DFT results

According to rSCAN, Hg4Pd3Zr [I4/mmm] has an electronic DOS in a window of about ±0.4 eV centered on the Fermi energy of 0.778 states/eV per atom.
At the HSE06 level, Rh4Pt5 [I4/mmm] shows an electronic DOS in a window of about ±0.2 eV centered on the Fermi energy of 1.283 states/eV per atom.
According to PBEsol, Cs5KS6 [Amm2] has a computed VBM–CBM gap of 1.5 eV.
According to PBEsol, the (10-10) surface of Rb2NaRhCl6 [P-3m1] (12.0 Å film) has an E_surf of 0.1 J/m².
At the HSE06 level, the (11-20) surface of LiLuSTe [P3m1] (8.2 Å film) shows a computed VBM–CBM gap of 3.1 eV.
According to MACE-MPA-0 (machine-learned potential), V(O)^0 (3-fold site) in ReIn6O12 [R-3] (38-atom cell, from the pure elements) has an E_form of 3.8 eV.
At the PBEsol level, a (010) slab of IrWO4 [Cmmm] (13.4 Å film) shows an electronic DOS in a window of about ±0.2 eV centered on the Fermi energy of 0.354 states/eV per atom.
Experiment gives bulk SnAu (B8_1, P63/mmc) a band gap of 0 eV (a metal, no gap). At the HSEsol level, a (001) slab of SnAu [Pnma] (5.6 Å film) shows a computed VBM–CBM gap of 0.0 eV.
According to r²SCAN, Sn6Si5C [Cm] has an electronic DOS in a window of about ±0.4 eV centered on the Fermi energy of 0.108 states/eV per atom.
At the r²SCAN level, CeC3O6H3 [R3m] shows an electronic DOS in a window of about ±0.4 eV centered on the Fermi energy of 0.221 states/eV per atom, a spin polarization ratio near the Fermi energy of 100 % and a maximum spin magnetic moment on a single atom of 0.965 μB.
According to HSE06, a thin film exposing the (11-20) face of HgGeS (about 9 Å thick, with Sn for the outermost Ge) has a computed VBM–CBM gap of 0.9 eV.
According to AM05, La substituting for Sr in LiSrBO3 [P21/c] (1 in 4) has a total spin magnetic moment of the cell of 0.999 μB and a maximum spin magnetic moment on a single atom of 0.281 μB.
According to PBE0, KRbU2O6 [Fm-3m] has a maximum spin magnetic moment on a single atom of 1.068 μB.
At the PBEsol level, Ga3As2Sb [Cmc2_1] shows a V/N of 25 Å³ per atom.
According to PBEsol, a (100) slab of Zn3BeTe4 [I-42m] (14.9 Å film) has an electron affinity χ of 4.5 eV.
According to r2SCAN+D3(BJ)-ATM, orthorhombic CuSrO2 has an electronic DOS in a window of about ±0.4 eV centered on the Fermi energy of 0.173 states/eV per atom.
According to HSE06, CuNiSrSi [P-6m2] has an electronic DOS in a window of about ±0.4 eV centered on the Fermi energy of 0.390 states/eV per atom.
At the HSE06 level, Zr6N6TeS2 [P-31m] shows a maximum zone-centre phonon frequency ω_max of the modelled cell of 677.6 cm-1 and an energy relative to the composition-weighted average of Zr2N2Te and Zr2N2S in their P-3m1 forms of 42.34 meV atom⁻¹.
At the r²SCAN level, Ti2HfGe2 [P4/mbm] shows an electronic DOS in a window of about ±0.2 eV centered on the Fermi energy of 0.708 states/eV per atom.
According to r²SCAN, Ca2ZnCdAsP [Pm] has a V/N of 24 Å³ per atom.
At the LDA level, a (110) slab of Ni2Zr3Si4 [C2/m] (10.8 Å film) shows an electronic DOS in a window of about ±0.2 eV centered on the Fermi energy of 0.419 states/eV per atom.
At the MACE-MPA-0 (machine-learned potential) level, V(Zr)^0 (site 1 of 2) in Pd12Zr3Mg [P4/mmm] (32-atom cell, from the pure elements) shows an E_form of 3.9 eV.
At the EAM (force field) level, CuCo3AlTa [R3m] shows a B0 of 154 GPa.
According to TASK, a 2D sheet of MoWSSe3 [Pmc2_1] (3 layers) (remark: doubtful) has an electron affinity χ of 4.4 eV.
According to WC, V(O)^0 in PbCoRuO6 [P312] (27-atom cell) has an electronic DOS in a window of about ±0.4 eV centered on the Fermi energy of 0.615 states/eV per atom, a spin polarization ratio near the Fermi energy of 0.43 %, a total spin magnetic moment of the cell of 4.301 μB and a maximum spin magnetic moment on a single atom of 0.781 μB.
At the HSE06 level, a (10-10) slab of Ni3ZrGe2 [P6_3/mmc] (6.8 Å film) shows a computed VBM–CBM gap of 0.0 eV.
At the SOGGA level, Ac2MgO4 [I4/mmm] shows a hole effective mass mh* harmonically averaged over directions of 1.501 m₀.
At the PBEsol level, the (001) surface of Pt3Si [Pnma] (8.3 Å film) shows an electronic DOS in a window of about ±0.2 eV centered on the Fermi energy of 0.653 states/eV per atom.
According to vdW-DF2, the (0001) surface of Pt3Sn [P63/mmc] (6.9 Å film) has an electronic DOS in a window of about ±0.2 eV centered on the Fermi energy of 0.994 states/eV per atom.
At the PBEsol level, Bi(Zr) in a sheet of SnZrHfSe6 (1 in 4) shows an electron work function of 5.9 eV.
According to r²SCAN, SnGa2Y4Ge3 [Cm] has a vt (polycrystal) of 2.559 km/s and a θD from elastic constants of 300.3 K.
At the LDA level, the (11-20) surface of RbAu3Si [R3m] (13.6 Å film) (remark: doubtful: it includes the strain energy of another functional's geometry) shows an E_surf of 0.7 J/m².